Relaxed structures from a DFT study of S on Nb's site at the 1/2⟨111⟩ screw dislocation in Nb (Im-3m)

They can include metastable forms and reference structures, such as a clean host or a free molecule. Learned potentials proposed many of the starting structures, and made any amorphous part.

The defect in the dipole's cell (Nb404S), relaxed in PBEsol with the first 222 atoms held:
405
Lattice="20.0833 -20.8592 1.4861 20.0833 20.8592 -1.4861 0 0 8.5031" pbc="T T T"
Nb 20.99 17.399 -1.175
Nb 11.526 10.426 -0.655
Nb 15.645 8.146 -0.403
Nb 15.648 12.7 -0.422
Nb 19.699 5.807 -0.261
Nb 19.711 10.424 -0.332
Nb 19.703 15.042 -0.294
Nb 15.62 3.591 -0.241
Nb 19.57 1.177 -0.067
Nb 6.013 5.881 -0.106
Nb 19.572 19.676 -0.13
Nb 15.473 -1.025 0.122
Nb 10.142 3.651 0.221
Nb 10.147 8.156 0.206
Nb 27.484 -3.616 0.392
Nb 4.822 -1.022 0.353
Nb 14.277 5.873 0.534
Nb 14.278 10.423 0.451
Nb 18.362 8.129 0.621
Nb 18.365 12.718 0.604
Nb 22.359 15.099 0.624
Nb 8.775 1.329 0.714
Nb 4.669 3.598 0.686
Nb 18.322 17.317 0.713
Nb 31.622 -5.887 0.841
Nb 18.316 3.533 0.764
Nb 22.243 1.089 0.862
Nb 14.212 1.311 0.86
Nb 18.139 -1.093 1.017
Nb 8.76 5.883 1.038
Nb 22.065 -3.538 1.114
Nb 35.714 -3.602 1.193
Nb 3.562 -3.392 1.203
Nb 7.447 -1.036 1.178
Nb 22.019 -8.134 1.258
Nb 26.105 -5.878 1.344
Nb 12.903 8.155 1.34
Nb 12.908 12.694 1.323
Nb 26.103 -10.428 1.428
Nb 3.401 1.272 1.47
Nb 12.898 3.611 1.486
Nb 17.011 10.423 1.508
Nb 17.003 5.857 1.586
Nb 21.047 12.747 1.558
Nb 17.01 14.989 1.551
Nb 30.235 -8.16 1.673
Nb 30.24 -3.655 1.658
Nb 10.145 -1.034 1.655
Nb 20.987 3.453 1.705
Nb 20.99 17.399 1.659
Nb 16.892 1.268 1.823
Nb 7.389 3.617 1.793
Nb 20.811 -1.182 1.946
Nb 20.809 -19.681 2.008
Nb 34.369 -5.885 1.985
Nb 20.682 -5.812 2.14
Nb 24.762 -3.595 2.12
Nb 12.847 -1.041 2.131
Nb 11.53 5.879 2.225
Nb 11.526 10.426 2.18
Nb 24.733 -12.705 2.3
Nb 24.736 -8.151 2.282
Nb 2.158 -1.094 2.29
Nb 6.077 1.315 2.434
Nb 15.645 8.146 2.431
Nb 15.648 12.7 2.413
Nb 28.855 -10.43 2.534
Nb 28.852 -5.884 2.488
Nb 19.711 10.424 2.502
Nb 19.703 15.042 2.541
Nb 11.511 1.324 2.578
Nb 15.62 3.591 2.593
Nb 19.699 5.807 2.573
Nb 6.013 5.881 2.729
Nb 19.572 19.676 2.705
Nb 19.57 1.177 2.767
Nb 32.993 -3.622 2.92
Nb 23.49 -1.273 2.89
Nb 19.394 -3.457 3.008
Nb 15.473 -1.025 2.956
Nb 10.147 8.156 3.04
Nb 23.378 -5.862 3.127
Nb 10.142 3.651 3.055
Nb 23.371 -14.994 3.162
Nb 23.37 -10.428 3.205
Nb 27.484 -3.616 3.227
Nb 4.822 -1.022 3.187
Nb 14.278 10.423 3.285
Nb 27.473 -12.699 3.39
Nb 27.478 -8.159 3.373
Nb 14.277 5.873 3.369
Nb 18.365 12.718 3.439
Nb 8.775 1.329 3.548
Nb 4.669 3.598 3.52
Nb 18.362 8.129 3.456
Nb 22.359 15.099 3.459
Nb 18.322 17.317 3.547
Nb 18.316 3.533 3.599
Nb 31.622 -5.887 3.676
Nb 22.243 1.089 3.696
Nb 14.212 1.311 3.694
Nb 22.065 -3.538 3.949
Nb 18.139 -1.093 3.851
Nb 8.76 5.883 3.872
Nb 22.059 -17.322 4
Nb 35.714 -3.602 4.027
Nb 3.562 -3.392 4.038
Nb 7.447 -1.036 4.012
Nb 22.019 -8.134 4.092
Nb 26.105 -5.878 4.179
Nb 12.903 8.155 4.175
Nb 12.908 12.694 4.157
Nb 26.103 -10.428 4.262
Nb 3.401 1.272 4.305
Nb 12.898 3.611 4.321
Nb 17.011 10.423 4.342
Nb 17.003 5.857 4.421
Nb 21.047 12.747 4.392
Nb 17.01 14.989 4.386
Nb 30.235 -8.16 4.508
Nb 30.24 -3.655 4.492
Nb 10.145 -1.034 4.489
Nb 20.987 3.453 4.539
Nb 20.99 17.399 4.494
Nb 7.389 3.617 4.627
Nb 16.892 1.268 4.657
Nb 20.809 -19.681 4.843
Nb 34.369 -5.885 4.819
Nb 20.811 -1.182 4.78
Nb 20.682 -5.812 4.975
Nb 24.762 -3.596 4.954
Nb 12.847 -1.041 4.966
Nb 11.526 10.426 5.014
Nb 24.733 -12.705 5.135
Nb 24.736 -8.151 5.116
Nb 2.158 -1.094 5.124
Nb 11.53 5.879 5.059
Nb 15.648 12.7 5.247
Nb 28.852 -5.884 5.322
Nb 6.077 1.315 5.268
Nb 15.645 8.146 5.265
Nb 19.711 10.424 5.336
Nb 28.855 -10.43 5.368
Nb 11.511 1.324 5.412
Nb 15.62 3.591 5.428
Nb 19.699 5.807 5.407
Nb 19.703 15.042 5.375
Nb 19.572 19.676 5.539
Nb 19.57 1.177 5.602
Nb 6.013 5.881 5.563
Nb 23.49 -1.273 5.725
Nb 32.993 -3.622 5.755
Nb 19.394 -3.457 5.843
Nb 15.473 -1.025 5.79
Nb 10.142 3.651 5.89
Nb 10.147 8.156 5.874
Nb 23.371 -14.994 5.996
Nb 23.37 -10.427 6.039
Nb 23.378 -5.862 5.961
Nb 4.822 -1.022 6.022
Nb 27.484 -3.616 6.061
Nb 14.278 10.423 6.12
Nb 27.473 -12.699 6.225
Nb 27.478 -8.159 6.207
Nb 14.277 5.873 6.203
Nb 18.362 8.129 6.29
Nb 18.365 12.718 6.273
Nb 22.359 15.099 6.293
Nb 8.775 1.329 6.382
Nb 18.316 3.533 6.433
Nb 4.669 3.598 6.355
Nb 18.322 17.317 6.382
Nb 31.622 -5.887 6.51
Nb 22.243 1.089 6.53
Nb 14.212 1.311 6.529
Nb 18.139 -1.093 6.686
Nb 8.76 5.883 6.706
Nb 22.059 -17.322 6.834
Nb 22.065 -3.538 6.783
Nb 7.447 -1.036 6.847
Nb 22.019 -8.134 6.926
Nb 35.714 -3.602 6.861
Nb 3.562 -3.392 6.872
Nb 26.105 -5.878 7.013
Nb 12.903 8.155 7.009
Nb 12.908 12.694 6.991
Nb 26.103 -10.428 7.097
Nb 3.401 1.272 7.139
Nb 12.898 3.611 7.155
Nb 17.011 10.423 7.177
Nb 21.047 12.747 7.226
Nb 17.01 14.989 7.22
Nb 30.235 -8.16 7.342
Nb 30.24 -3.655 7.327
Nb 10.145 -1.034 7.324
Nb 17.003 5.857 7.255
Nb 20.987 3.453 7.373
Nb 16.892 1.268 7.491
Nb 7.389 3.617 7.461
Nb 20.811 -1.182 7.614
Nb 20.809 -19.681 7.677
Nb 34.369 -5.885 7.653
Nb 20.682 -5.812 7.809
Nb 24.762 -3.595 7.789
Nb 12.847 -1.041 7.8
Nb 11.53 5.879 7.894
Nb 24.733 -12.705 7.969
Nb 24.736 -8.151 7.951
Nb 2.158 -1.094 7.958
Nb 6.077 1.315 8.103
Nb 28.855 -10.43 8.202
Nb 28.852 -5.884 8.157
Nb 11.511 1.324 8.247
Nb 32.993 -3.622 8.589
Nb 23.49 -1.273 8.559
Nb 19.394 -3.457 8.677
Nb 23.371 -14.994 8.831
Nb 23.378 -5.862 8.795
Nb 23.37 -10.427 8.874
Nb 27.478 -8.159 9.042
Nb 27.473 -12.699 9.059
Nb 22.059 -17.322 9.669
Nb 27.623 10.414 -0.578
Nb 23.693 8.079 -0.374
Nb 23.69 12.77 -0.391
Nb 23.648 3.39 -0.239
Nb 34.169 3.372 -0.166
Nb 30.238 1.025 0.226
Nb 30.247 5.735 0.206
Nb 36.981 -1.274 0.409
Nb 26.326 8.067 0.438
Nb 26.308 12.779 0.435
Nb 11.459 -8.053 0.642
Nb 11.461 -3.386 0.557
Nb 26.299 3.374 0.586
Nb 22.374 10.425 0.587
Nb 32.94 1.036 0.706
Nb 36.812 3.399 0.674
Nb 22.36 5.751 0.652
Nb 7.533 -5.726 0.914
Nb 26.17 -1.313 1.02
Nb 32.838 5.68 0.97
Nb 18.027 -5.759 1.223
Nb 31.607 -1.334 1.166
Nb 18.01 -15.098 1.251
Nb 22.017 -12.724 1.276
Nb 18.003 -10.437 1.285
Nb 14.089 -3.37 1.295
Nb 28.918 3.379 1.328
Nb 28.868 8.083 1.301
Nb 13.948 -12.803 1.383
Nb 14.071 -8.081 1.428
Nb 25.002 10.417 1.448
Nb 35.563 1.022 1.526
Nb 24.999 5.727 1.506
Nb 24.99 15.128 1.477
Nb 21.049 8.102 1.571
Nb 10.107 -10.385 1.713
Nb 10.146 -5.735 1.672
Nb 24.911 1.022 1.758
Nb 31.538 3.389 1.945
Nb 31.506 8.07 1.898
Nb 6.208 -3.373 2.031
Nb 16.738 -3.393 2.119
Nb 28.872 -1.329 2.138
Nb 20.677 -15.045 2.173
Nb 20.67 -10.434 2.21
Nb 16.679 -12.784 2.26
Nb 16.689 -8.097 2.251
Nb 34.306 -1.318 2.28
Nb 27.629 5.724 2.312
Nb 27.615 10.427 2.27
Nb 12.743 -10.43 2.441
Nb 12.763 -5.728 2.42
Nb 38.223 1.092 2.422
Nb 23.688 12.768 2.445
Nb 23.686 8.077 2.462
Nb 27.538 1.042 2.583
Nb 23.65 3.39 2.595
Nb 8.822 -8.061 2.729
Nb 34.173 3.372 2.682
Nb 8.833 -3.386 2.767
Nb 30.248 5.757 3.041
Nb 19.388 -17.398 3.053
Nb 19.335 -8.115 3.136
Nb 30.239 1.032 3.06
Nb 15.37 -15.112 3.218
Nb 19.326 -12.756 3.154
Nb 15.358 -10.46 3.248
Nb 15.391 -5.734 3.207
Nb 36.981 -1.275 3.243
Nb 26.314 8.068 3.299
Nb 26.309 12.768 3.274
Nb 11.463 -3.385 3.393
Nb 26.297 3.379 3.423
Nb 22.369 10.423 3.422
Nb 11.454 -8.101 3.477
Nb 32.934 1.037 3.537
Nb 36.817 3.399 3.507
Nb 22.354 5.753 3.487
Nb 7.533 -5.731 3.758
Nb 32.828 5.747 3.798
Nb 26.169 -1.313 3.853
Nb 31.609 -1.329 4.002
Nb 18.016 -15.099 4.084
Nb 22.018 -12.723 4.108
Nb 18.006 -10.44 4.116
Nb 18.023 -5.763 4.056
Nb 14.089 -3.375 4.127
Nb 28.977 8.072 4.118
Nb 14.016 -12.794 4.238
Nb 28.921 3.386 4.159
Nb 14.072 -8.092 4.258
Nb 24.996 5.726 4.343
Nb 25.006 10.417 4.285
Nb 24.993 15.125 4.313
Nb 35.557 1.025 4.358
Nb 21.044 8.103 4.409
Nb 10.151 -10.46 4.536
Nb 10.152 -5.743 4.508
Nb 24.909 1.024 4.592
Nb 31.563 3.391 4.785
Nb 6.207 -3.373 4.865
Nb 31.57 8.07 4.933
Nb 20.68 -15.048 5.008
Nb 20.673 -10.433 5.045
Nb 16.736 -3.394 4.953
Nb 28.871 -1.327 4.971
Nb 16.684 -12.78 5.086
Nb 16.695 -8.098 5.081
Nb 34.305 -1.319 5.114
Nb 27.641 10.395 5.103
Nb 12.757 -5.731 5.25
Nb 27.638 5.747 5.151
Nb 12.763 -10.457 5.28
Nb 38.221 1.091 5.257
Nb 23.699 8.077 5.292
Nb 23.693 12.764 5.279
Nb 27.532 1.041 5.415
Nb 23.648 3.392 5.431
Nb 34.179 3.367 5.514
Nb 8.842 -8.101 5.553
Nb 8.831 -3.388 5.602
Nb 19.386 -17.401 5.888
Nb 30.233 1.032 5.891
Nb 30.238 5.692 5.873
Nb 19.336 -12.757 5.986
Nb 19.339 -8.112 5.97
Nb 15.392 -5.73 6.039
Nb 15.378 -15.132 6.057
Nb 15.382 -10.434 6.081
Nb 36.979 -1.274 6.076
Nb 26.324 8.063 6.128
Nb 26.317 12.77 6.105
Nb 11.46 -3.385 6.225
Nb 11.462 -8.101 6.31
Nb 26.301 3.378 6.256
Nb 36.815 3.396 6.344
Nb 22.359 5.756 6.323
Nb 22.373 10.421 6.256
Nb 32.934 1.027 6.37
Nb 7.534 -5.734 6.589
Nb 32.83 5.724 6.631
Nb 26.169 -1.313 6.687
Nb 31.605 -1.335 6.834
Nb 18.014 -15.097 6.921
Nb 22.013 -12.724 6.945
Nb 18.027 -5.761 6.892
Nb 18.009 -10.44 6.952
Nb 14.087 -3.374 6.963
Nb 28.927 3.383 7.006
Nb 29.062 8.065 6.977
Nb 14.114 -12.781 7.064
Nb 14.095 -8.049 7.079
Nb 25.01 10.42 7.116
Nb 24.99 15.129 7.146
Nb 35.56 1.02 7.198
Nb 25.005 5.726 7.176
Nb 21.043 8.102 7.24
Nb 10.146 -5.742 7.337
Nb 10.176 -10.433 7.375
Nb 24.909 1.025 7.428
Nb 31.553 3.369 7.615
Nb 6.205 -3.372 7.699
S 31.556 8.627 7.661
Nb 20.676 -15.049 7.843
Nb 16.737 -3.394 7.787
Nb 28.871 -1.329 7.806
Nb 16.671 -12.781 7.947
Nb 20.669 -10.43 7.879
Nb 16.697 -8.088 7.919
Nb 34.304 -1.32 7.95
Nb 27.657 5.735 7.972
Nb 12.813 -10.373 8.104
Nb 12.763 -5.723 8.085
Nb 38.223 1.094 8.09
Nb 27.535 1.037 8.247
Nb 8.845 -8.094 8.383
Nb 8.831 -3.383 8.435
Nb 19.388 -17.401 8.722
Nb 19.329 -12.755 8.819
Nb 19.337 -8.11 8.804
Nb 15.354 -15.122 8.9
Nb 15.379 -10.441 8.929
Nb 15.393 -5.725 8.884

The defect in the dipole's cell (Nb404S), relaxed in PBEsol with the first 222 atoms held:
405
Lattice="20.0833 -20.8592 1.4861 20.0833 20.8592 -1.4861 0 0 8.5031" pbc="T T T"
Nb 34.175 3.365 -0.151
Nb 6.013 5.881 -0.106
Nb 15.473 -1.025 0.122
Nb 30.237 1.029 0.224
Nb 10.142 3.651 0.221
Nb 30.234 5.734 0.209
Nb 27.484 -3.616 0.392
Nb 11.457 -8.085 0.644
Nb 11.462 -3.385 0.558
Nb 32.935 1.031 0.701
Nb 8.775 1.329 0.714
Nb 36.821 3.387 0.676
Nb 4.669 3.598 0.686
Nb 26.17 -1.316 1.019
Nb 18.139 -1.093 1.017
Nb 32.847 5.721 0.962
Nb 8.76 5.883 1.038
Nb 22.065 -3.538 1.114
Nb 18.024 -5.757 1.225
Nb 31.607 -1.334 1.165
Nb 7.447 -1.036 1.178
Nb 18.022 -15.104 1.255
Nb 22.016 -12.722 1.275
Nb 18.009 -10.43 1.293
Nb 22.019 -8.134 1.258
Nb 26.105 -5.878 1.344
Nb 14.088 -3.372 1.294
Nb 28.92 3.38 1.321
Nb 26.103 -10.428 1.428
Nb 14.072 -8.076 1.438
Nb 14.071 -12.788 1.451
Nb 35.56 1.017 1.526
Nb 3.401 1.272 1.47
Nb 10.148 -5.739 1.67
Nb 30.24 -3.655 1.658
Nb 10.145 -1.034 1.655
Nb 7.389 3.617 1.793
Nb 20.811 -1.182 1.946
Nb 31.551 3.379 1.945
Nb 20.809 -19.681 2.008
Nb 31.542 8.079 2.007
Nb 20.682 -5.812 2.14
Nb 24.762 -3.595 2.12
Nb 16.736 -3.391 2.119
Nb 28.871 -1.329 2.136
Nb 12.847 -1.041 2.131
Nb 20.678 -15.047 2.173
Nb 20.67 -10.429 2.211
Nb 16.691 -12.777 2.273
Nb 24.733 -12.705 2.3
Nb 24.736 -8.151 2.282
Nb 16.692 -8.084 2.259
Nb 12.761 -5.727 2.421
Nb 38.224 1.089 2.424
Nb 6.077 1.315 2.434
Nb 12.764 -10.432 2.472
Nb 28.852 -5.884 2.488
Nb 27.535 1.036 2.581
Nb 11.511 1.324 2.578
Nb 34.175 3.365 2.683
Nb 6.013 5.881 2.729
Nb 8.831 -3.384 2.768
Nb 23.49 -1.273 2.89
Nb 19.394 -3.457 3.008
Nb 15.473 -1.025 2.956
Nb 30.234 5.734 3.043
Nb 19.392 -17.403 3.054
Nb 19.336 -8.107 3.14
Nb 23.378 -5.862 3.127
Nb 30.237 1.029 3.058
Nb 10.142 3.651 3.055
Nb 15.39 -15.137 3.239
Nb 23.371 -14.994 3.162
Nb 19.334 -12.752 3.156
Nb 23.37 -10.428 3.205
Nb 15.388 -5.726 3.211
Nb 27.484 -3.616 3.227
Nb 15.38 -10.431 3.275
Nb 27.473 -12.699 3.39
Nb 27.478 -8.159 3.373
Nb 11.462 -3.385 3.392
Nb 11.457 -8.085 3.478
Nb 32.935 1.031 3.535
Nb 8.775 1.329 3.548
Nb 36.821 3.387 3.51
Nb 4.669 3.598 3.52
Nb 32.847 5.721 3.796
Nb 22.065 -3.538 3.949
Nb 26.17 -1.316 3.853
Nb 18.139 -1.093 3.851
Nb 8.76 5.883 3.872
Nb 22.059 -17.322 4
Nb 31.607 -1.334 3.999
Nb 7.447 -1.036 4.012
Nb 18.022 -15.104 4.089
Nb 22.016 -12.722 4.109
Nb 18.009 -10.43 4.128
Nb 22.019 -8.134 4.092
Nb 18.024 -5.757 4.059
Nb 14.088 -3.372 4.128
Nb 26.105 -5.878 4.179
Nb 28.92 3.38 4.155
Nb 14.071 -12.788 4.286
Nb 26.103 -10.428 4.262
Nb 14.072 -8.076 4.272
Nb 3.401 1.272 4.305
Nb 35.56 1.017 4.36
Nb 10.148 -5.739 4.504
Nb 30.24 -3.655 4.492
Nb 10.145 -1.034 4.489
Nb 7.389 3.617 4.627
Nb 20.809 -19.681 4.843
Nb 20.811 -1.182 4.78
Nb 31.551 3.379 4.78
Nb 31.542 8.079 4.841
Nb 20.678 -15.047 5.007
Nb 20.67 -10.429 5.046
Nb 20.682 -5.812 4.975
Nb 24.762 -3.596 4.954
Nb 16.736 -3.391 4.953
Nb 28.871 -1.329 4.97
Nb 12.847 -1.041 4.966
Nb 16.691 -12.777 5.107
Nb 24.733 -12.705 5.135
Nb 24.736 -8.151 5.116
Nb 16.692 -8.084 5.093
Nb 12.764 -10.432 5.306
Nb 28.852 -5.884 5.322
Nb 12.761 -5.727 5.255
Nb 38.224 1.089 5.258
Nb 6.077 1.315 5.268
Nb 27.535 1.036 5.416
Nb 11.511 1.324 5.412
Nb 34.175 3.365 5.518
Nb 8.831 -3.384 5.602
Nb 6.013 5.881 5.563
Nb 23.49 -1.273 5.725
Nb 19.394 -3.457 5.843
Nb 15.473 -1.025 5.79
Nb 19.392 -17.404 5.888
Nb 30.237 1.029 5.892
Nb 10.142 3.651 5.89
Nb 30.234 5.734 5.878
Nb 23.371 -14.994 5.996
Nb 19.334 -12.752 5.99
Nb 23.37 -10.427 6.039
Nb 19.336 -8.107 5.975
Nb 23.378 -5.862 5.961
Nb 15.388 -5.726 6.045
Nb 15.39 -15.137 6.073
Nb 15.38 -10.431 6.11
Nb 27.484 -3.616 6.061
Nb 27.473 -12.699 6.225
Nb 27.478 -8.159 6.207
Nb 11.462 -3.385 6.226
Nb 11.457 -8.085 6.313
Nb 36.821 3.387 6.344
Nb 32.935 1.031 6.37
Nb 8.775 1.329 6.382
Nb 4.669 3.598 6.355
Nb 32.847 5.721 6.63
Nb 26.17 -1.316 6.688
Nb 18.139 -1.093 6.686
Nb 8.76 5.883 6.706
Nb 22.059 -17.322 6.834
Nb 22.065 -3.538 6.783
Nb 31.607 -1.334 6.833
Nb 7.447 -1.036 6.847
Nb 18.022 -15.104 6.923
Nb 22.016 -12.722 6.943
Nb 22.019 -8.134 6.926
Nb 18.024 -5.757 6.894
Nb 18.009 -10.43 6.962
Nb 26.105 -5.878 7.013
Nb 14.088 -3.372 6.962
Nb 28.92 3.38 6.99
Nb 14.071 -12.788 7.12
Nb 26.103 -10.428 7.097
Nb 14.072 -8.075 7.106
Nb 3.401 1.272 7.139
Nb 35.56 1.017 7.195
Nb 10.148 -5.739 7.339
Nb 30.24 -3.655 7.327
Nb 10.145 -1.034 7.324
Nb 7.389 3.617 7.461
Nb 20.811 -1.182 7.614
Nb 31.551 3.379 7.614
Nb 20.809 -19.681 7.677
Nb 31.542 8.079 7.675
Nb 20.678 -15.047 7.841
Nb 20.682 -5.812 7.809
Nb 24.762 -3.595 7.789
Nb 16.736 -3.391 7.787
Nb 28.871 -1.329 7.804
Nb 12.847 -1.041 7.8
Nb 16.691 -12.777 7.942
Nb 20.67 -10.429 7.88
Nb 16.692 -8.084 7.927
Nb 24.733 -12.705 7.969
Nb 24.736 -8.151 7.951
Nb 12.764 -10.432 8.14
Nb 12.761 -5.727 8.089
Nb 38.224 1.089 8.092
Nb 6.077 1.315 8.103
Nb 28.852 -5.884 8.157
Nb 11.511 1.324 8.247
Nb 27.535 1.036 8.25
Nb 8.831 -3.384 8.437
Nb 23.49 -1.273 8.559
Nb 19.392 -17.403 8.723
Nb 19.394 -3.457 8.677
Nb 23.371 -14.994 8.831
Nb 19.334 -12.752 8.824
Nb 19.336 -8.107 8.809
Nb 23.378 -5.862 8.795
Nb 15.39 -15.137 8.907
Nb 15.38 -10.431 8.944
Nb 23.37 -10.427 8.874
Nb 15.388 -5.726 8.88
Nb 27.478 -8.159 9.042
Nb 27.473 -12.699 9.059
Nb 22.059 -17.322 9.669
Nb 20.987 17.381 -1.17
Nb 11.525 10.427 -0.669
Nb 27.621 10.427 -0.591
Nb 15.652 12.698 -0.451
Nb 23.674 8.082 -0.361
Nb 15.65 8.15 -0.434
Nb 23.674 12.77 -0.375
Nb 19.716 10.424 -0.339
Nb 19.709 14.987 -0.281
Nb 23.637 3.394 -0.242
Nb 15.629 3.596 -0.241
Nb 19.704 5.864 -0.249
Nb 19.574 1.19 -0.066
Nb 19.577 19.664 -0.129
Nb 10.148 8.152 0.201
Nb 36.987 -1.283 0.413
Nb 4.819 -1.023 0.352
Nb 26.308 8.072 0.448
Nb 14.235 10.425 0.408
Nb 26.308 12.783 0.435
Nb 14.284 5.872 0.526
Nb 26.288 3.365 0.587
Nb 18.35 8.178 0.611
Nb 22.428 10.425 0.564
Nb 18.352 12.673 0.592
Nb 22.352 15.078 0.634
Nb 22.35 5.772 0.664
Nb 18.329 17.29 0.718
Nb 31.623 -5.883 0.836
Nb 18.322 3.562 0.768
Nb 7.53 -5.723 0.922
Nb 22.24 1.096 0.86
Nb 14.217 1.312 0.861
Nb 35.723 -3.607 1.194
Nb 3.554 -3.399 1.201
Nb 28.927 8.076 1.237
Nb 12.897 8.151 1.324
Nb 12.901 12.699 1.307
Nb 16.908 10.426 1.449
Nb 12.9 3.609 1.484
Nb 24.985 5.726 1.506
Nb 25.011 10.426 1.462
Nb 24.984 15.128 1.478
Nb 17.013 5.893 1.587
Nb 21.013 8.22 1.616
Nb 21.017 12.631 1.6
Nb 17.021 14.956 1.554
Nb 10.148 -10.432 1.684
Nb 30.234 -8.156 1.669
Nb 20.98 3.478 1.705
Nb 20.983 17.374 1.659
Nb 24.905 1.022 1.755
Nb 16.897 1.273 1.825
Nb 34.376 -5.883 1.977
Nb 6.201 -3.369 2.031
Nb 11.531 5.878 2.218
Nb 11.518 10.426 2.174
Nb 27.625 10.427 2.239
Nb 34.31 -1.321 2.28
Nb 2.157 -1.101 2.288
Nb 27.619 5.72 2.296
S 19.28 10.414 2.268
Nb 15.623 8.147 2.408
Nb 15.627 12.701 2.39
Nb 23.675 12.758 2.445
Nb 28.857 -10.431 2.532
Nb 23.674 8.092 2.459
Nb 19.699 14.986 2.54
Nb 23.635 3.397 2.596
Nb 15.625 3.594 2.587
Nb 19.695 5.862 2.572
Nb 8.842 -8.08 2.709
Nb 19.573 19.665 2.705
Nb 19.57 1.189 2.767
Nb 32.996 -3.619 2.918
Nb 10.143 8.153 3.036
Nb 36.987 -1.281 3.246
Nb 4.819 -1.024 3.185
Nb 26.313 8.068 3.281
Nb 14.265 10.424 3.264
Nb 26.314 12.787 3.267
Nb 26.289 3.37 3.419
Nb 14.278 5.87 3.361
Nb 18.382 8.168 3.428
Nb 22.38 10.424 3.429
Nb 18.388 12.677 3.41
Nb 22.35 15.071 3.446
Nb 22.348 5.779 3.476
Nb 18.321 17.298 3.547
Nb 18.314 3.552 3.599
Nb 31.622 -5.885 3.67
Nb 22.236 1.096 3.694
Nb 14.215 1.311 3.695
Nb 7.534 -5.724 3.755
Nb 35.718 -3.605 4.021
Nb 3.552 -3.403 4.04
Nb 28.926 8.079 4.071
Nb 12.906 12.698 4.145
Nb 12.902 8.152 4.161
Nb 12.9 3.608 4.32
Nb 24.984 5.726 4.342
Nb 17.009 10.424 4.294
Nb 25.018 10.426 4.277
Nb 24.983 15.127 4.314
Nb 16.998 5.856 4.422
Nb 21.083 8.078 4.443
Nb 21.086 12.771 4.428
Nb 17.006 14.991 4.387
Nb 10.153 -10.432 4.521
Nb 30.231 -8.157 4.504
Nb 20.984 3.477 4.54
Nb 20.987 17.374 4.494
Nb 24.904 1.025 4.589
Nb 16.895 1.273 4.659
Nb 34.37 -5.882 4.811
Nb 6.202 -3.373 4.864
Nb 11.526 10.427 5.003
Nb 34.308 -1.32 5.115
Nb 2.152 -1.101 5.121
Nb 27.618 5.722 5.13
Nb 11.531 5.877 5.054
Nb 27.615 10.427 5.082
Nb 15.665 8.151 5.232
Nb 19.745 10.425 5.188
Nb 15.668 12.697 5.215
Nb 23.7 8.095 5.299
Nb 23.7 12.757 5.284
Nb 28.853 -10.43 5.366
Nb 23.641 3.39 5.432
Nb 15.625 3.593 5.428
Nb 19.688 5.835 5.409
Nb 19.692 15.014 5.376
Nb 8.842 -8.083 5.543
Nb 19.574 19.667 5.539
Nb 19.571 1.187 5.602
Nb 32.996 -3.618 5.754
Nb 10.149 8.155 5.87
Nb 4.818 -1.027 6.019
Nb 36.984 -1.281 6.079
Nb 26.314 8.062 6.119
Nb 14.284 10.425 6.093
Nb 26.314 12.793 6.106
Nb 14.28 5.874 6.195
Nb 22.362 10.424 6.241
Nb 18.385 12.685 6.243
Nb 26.29 3.367 6.254
Nb 22.352 5.764 6.333
Nb 18.381 8.164 6.261
Nb 22.354 15.087 6.304
Nb 18.323 3.551 6.438
Nb 18.329 17.3 6.387
Nb 31.623 -5.884 6.505
Nb 22.24 1.091 6.528
Nb 14.215 1.31 6.53
Nb 7.533 -5.725 6.589
Nb 35.718 -3.604 6.863
Nb 3.558 -3.395 6.875
Nb 28.928 8.08 6.906
Nb 12.906 8.148 6.991
Nb 12.911 12.703 6.974
Nb 17.016 10.425 7.115
Nb 25.015 10.427 7.116
Nb 12.902 3.608 7.155
Nb 24.985 5.726 7.178
Nb 21.037 12.701 7.237
Nb 17.02 14.976 7.217
Nb 24.984 15.128 7.15
Nb 30.237 -8.158 7.338
Nb 17.013 5.872 7.252
Nb 21.035 8.148 7.252
Nb 10.153 -10.432 7.352
Nb 24.905 1.021 7.425
Nb 20.984 3.471 7.379
Nb 16.897 1.276 7.495
Nb 34.372 -5.885 7.646
Nb 6.204 -3.369 7.7
Nb 34.308 -1.319 7.95
Nb 11.531 5.876 7.887
Nb 2.156 -1.097 7.956
Nb 27.615 5.719 7.966
Nb 28.857 -10.43 8.2
Nb 8.844 -8.084 8.378
Nb 32.998 -3.619 8.589
